Computed values

According to PBEsol, NaInS2 [P-3m1] has a bulk modulus of 51 GPa.
According to HSE06, monoclinic Ag2In2S3Se [C2] (+1.5% biaxial strain in the (001) plane, other dimensions held) has a computed smallest direct gap of 1.347 eV, an energy relative to the unstrained cell of 4.093 meV/atom and a mean in-plane stress, positive in tension of 1.649 GPa.
According to r²SCAN, orthorhombic Ge6TaZr2 [C222] has a density of states within about 0.2 eV of the Fermi level of 0.289 states/eV per atom.
According to PBEsol, hexagonal MgRh5 [P-62m] has a density of states within about 0.2 eV of the Fermi level of 1.217 states/eV per atom.
At the HSE06 level, monoclinic PdS3Si [C2/m] (remark: doubtful: it includes the strain energy of another functional's geometry) shows an energy of formation of -0.67 eV per atom.
At the HSE06 level, tetragonal AuHfPt2 [I4/mmm] (-1% biaxial strain in the (001) plane) shows a computed band gap of 0.00 eV.
According to PET-OMat-S (machine-learned potential), monoclinic AlCo6In2Sc3 [C2/m] has a bulk modulus of 132 GPa.
At the HSE06 level, tetragonal Nb3Zr5 [P4/mmm] shows a density of states within about 0.2 eV of the Fermi level of 1.451 states/eV per atom.
At the r²SCAN level, K2InBiI6 [R3] shows a volume of 47.4 Å³ per atom.
According to PBEsol, rhombohedral BTb2 [R-3m] has a volume of 23.3 Å³ per atom.
According to HSEsol, rhombohedral BTaTe [R-3m] has a computed band gap of 0.00 eV.
According to PBEsol, hexagonal N6Nb5Ta [P-6m2] (remark: without LO-TO splitting) has a top optical phonon of 666 cm⁻¹.
According to rev-vdW-DF2, monoclinic PdSnTe4 [C2/m] (on the lattice of PdSnSe4) has a lowest optical phonon at the zone centre (negative if imaginary) of 31.00 cm⁻¹.
At the PBEsol level, monoclinic Na2S5 [C2/m] (remark: doubtful: two programs disagree under PBEsol) shows a mean electron mass of 0.68 electron masses.
At the r2SCAN-L level, InAlGe2 [P4/mmm] (remark: doubtful) shows a density of states within about 0.2 eV of the Fermi level of 0.385 states/eV per atom and a mean Fermi velocity of 10.31 10⁵ m/s.
According to OFR2, trigonal C5Nb2RuW2 [P3m1] has a computed band gap of 0.00 eV.
At the PBEsol level, AuAgCu2 [I4/mmm] shows an elastic Debye temperature of 240.8 K.
At the PBEsol level, trigonal AsBiMg2Sr [P3m1] shows an energy of formation of -0.75 eV per atom.
According to PBEsol, hexagonal NbNiSi [P6_3mc] has a bulk modulus of 202 GPa.
According to HSE06, orthorhombic Er2Ni2Sn [Immm] (remark: not the ground state) has a computed band gap of 0.00 eV.
At the r²SCAN level, trigonal C2Hf3N [P-3m1] (+3.6% shear strain between [0001] and [1-100]) (remark: without LO-TO splitting) shows a top optical phonon of 671 cm⁻¹.
According to HISS, monoclinic Hg3MgSSeTe2 [Pm] has a mean electron mass of 0.07 electron masses.
At the r²SCAN level, monoclinic Cl2CuRb [C2/m] shows a highest zone-centre vibration of the computed cell of 414.0 cm⁻¹.
According to SOGGA, cubic As3Nb4Rh4Sb [P-43m] has a volume of 17.6 Å³ per atom.
According to DD-RSH-CAM, rhombohedral Cl6KPb2Tl [R3] (+3% biaxial strain in the (10-10) plane, other dimensions held) has a computed band gap of 5.07 eV.
According to MACE-MPA-0 (machine-learned potential), rhombohedral Al3BSb4 [R3m] has a volume of 27.1 Å³ per atom.
According to LDA, tungstenite (S2W) [P6_3/mmc] (+2.25% uniaxial strain along [11-20]) has an energy relative to the unstrained cell of 6.167 meV/atom and a uniaxial stress, positive in tension of 5.150 GPa.
According to PBE0+SOC, LiInTe2 [P-3m1] (at 4 GPa) has a lowest optical phonon at the zone centre (negative if imaginary) of 97.75 cm⁻¹.
At the HISS level, CsKPdH2 [I4mm] shows a computed smallest direct gap of 2.276 eV.
According to r²SCAN, Al4P3As [R-3m] has a lowest optical phonon at the zone centre (negative if imaginary) of 86.08 cm⁻¹.
According to PET-OMat-S (machine-learned potential), monoclinic As2SbSc6Se3 [C2/m] has an energy of formation of -1.43 eV per atom.
At the PBEsol level, orthorhombic Al2InP3 [Imm2] (at 1 GPa) shows a volume of 21.7 Å³ per atom.